[HSE06] Si₃N₄ layer on the (11̄00) surface of GaN, N atom (bonded to 3 Si at 1.72 to 1.80 Å; 1.1 Å into the amorphous Si3N4 from the interface) in a stack (remark: one small model of the interface): IAO partial charge on N in the ground state = -1.13 e
[HSE06] Si3N4 on the polar faces of Al0.25Ga0.75N, N atom (bonded to 3 Ga at 1.86 to 1.88 Å; 4.0 Å from the defect's centre; 0.8 Å into the Al0.25Ga0.75N from the interface at the N face (000-1) of Al0.25Ga0.75N) at a Si dangling bond (backed by three N) (charge -1; 1.0 Å into the amorphous Si3N4 from the interface at the N face (000-1) of Al0.25Ga0.75N) in a stack (remark: one small model of the interface): IAO partial charge on N in the ground state = -0.92 e